Crystal; System; Theory; ZPVE correction to the activation barrier from the adsorbed state [eV]; Zero-point correction to the apparent activation barrier, measured from the separated reactants [eV]; ZPE correction to E_ads before reaction [eV]; ΔZPE of reaction (separated reactants → separated products) [eV]
dimer-reconstructed Si(100)-(2×1) surface with each dimer atom capped by one H; "etch step (*Si)SiF3 + HF(g) → *SiH + SiF4(g) (HF breaking the last Si-Si back bond; once the site has reacted with 2 HF), 1.18 nm² supercell"; r²SCAN+rVV10; -0.12; -0.06; 0.06; 0.02